r2SCAN+SOC gives TaTi2SiC4 (P3m1) a formation energy of -0.2 eV atom⁻¹.